{"compound": "NTi2", "space_group": "P42/mnm", "system": "Ar bound to the N vacancy, Ar adjacent to 6 Ti", "method": "r²SCAN", "QTAIM atomic charge q(Ar) [e]": -0.90, "argon atomic volume V from Bader partitioning [Å^3]": 15.0}
{"compound": "the gas-phase ligand exchange WF6 + Ga(CH3)3 → W(CH3)F5 + Ga(CH3)2F", "method": "ωB97M-V//ωB97X-D3(BJ)", "remark": "not checked against measurements", "ΔH_r(T = 298 K) [kJ/mol]": 40.8, "Δ_rG(100 °C, 1 bar) [kJ/mol]": 28.2, "Δ_rG(200 °C, 1 bar) [kJ/mol]": 24.9, "Δ_rG(300 °C, 1 bar) [kJ/mol]": 21.5, "Δ_rG(400 °C, 1 bar) [kJ/mol]": 18.2}
{"compound": "gas-phase dissociative ionization e⁻ + SiMe2F(NHSiMe3) → SiMeF(NHSiMe3)⁺ + CH3 + 2 e⁻", "method": "CCSD(T)//ωB97X-D3(BJ)", "remark": "not checked against measurements", "thermochemical threshold E_th(0 K) [eV]": 10.08}
{"compound": "B3-type Zn0.67Mg0.33O:Sn with cation-site occupancies of 4.17% Sn and 4.17% compensating vacancies", "system": "σ = 0, single SQS configuration, Zn28Mg16Sn2O48", "method": "r2SCAN+rVV10", "remark": "the same calculation in HSE06 missed its lab check", "theoretical band-gap energy (counting any defect levels) [eV]": 1.36}
{"compound": "the reaction Al(C2H5)2(Cp)* → Al(C2H5)2* + (Cp)* on Al-terminated Ni2Al3(10-11)", "method": "rev-vdW-DF2", "remark": "this method missed its lab check; the barrier may be too low, as DFT didn't follow the whole path", "transition-state energy relative to the gas-phase reactant [eV]": -1.80}
{"compound": "amorphous multicomponent oxide with In, Ga and Zn cations in a mole ratio of 1:4:1", "system": "Ga atom (bonded to 4 O; 3.49 Å from the defect) at an O vacancy (charge 0; the missing O was bonded to 3 Ga; nearest metals Ga at 2.2 Å, Ga at 2.3 Å, Ga at 2.3 Å, Zn at 2.8 Å and Ga at 3.1 Å)", "method": "r²SCAN", "remark": "not checked against measurements; a learned potential made the glass; includes a lasting rearrangement of the glass; with the core hole its sign may differ", "Ga 1s XPS binding energy shift (initial-state approximation) referenced to the mean of all Ga sites in the defect-free film [eV]": 0.32, "Ga 1s binding energy shift without final-state effects, relative to the same atom in the absence of the defect [eV]": 0.10}
{"compound": "gaseous YCl3(thf)", "system": "name: trichloro(tetrahydrofuran)yttrium", "method": "binary-encounter-Bethe (BEB) theory on G0W0 levels//ωB97X-D3(BJ)", "remark": "not checked against measurements", "peak electron-impact total ionization cross section (TICS) [Å²]": 26.7, "electron kinetic energy at the ionisation cross-section peak (E_peak) [eV]": 72}
{"compound": "InGaZnO4", "space_group": "P2/m", "system": "Hf on In's site next to interstitial O, with its cations ordered, on the In site with 6 O neighbours at a mean 2.19 Å, net spin 1 μB at charge 0 and 0 μB at charge -1", "method": "HISS", "remark": "one charge is never the lowest (negative U); such values missed their lab check", "reorganisation energy λ for q = 0, starting at the q = -1 equilibrium geometry [eV]": 1.52, "S_HR in charge state 0, from the geometry of charge state -1": 42, "effective phonon energy ħΩ in charge state 0, along the 0/-1 configuration coordinate [meV]": 33, "reorganisation energy λ for q = -1, starting at the q = 0 equilibrium geometry [eV]": 1.88, "S_HR in charge state -1, from the geometry of charge state 0": 56, "effective phonon energy ħΩ in charge state -1, along the 0/-1 configuration coordinate [meV]": 31}